First-principles data

rhombohedral CuPd6Ba2P (11-20) (R-3m, No. 166), film thickness 10.2 Å / GGA-PBEsol / calculated bandgap 0.0 eV
TiNb3 (Fm-3m), (110) surface, 18.4 Å film / HSE / calculated bandgap 0.0 eV
tetragonal Au4PtY5 (101) (P4/mmm, No. 123), film thickness 10.4 Å / HSE12s / calculated bandgap 0.0 eV
tetragonal Au3Ni (110) (P4/mmm, No. 123), film thickness 4.1 Å / r²SCAN / calculated bandgap 0.0 eV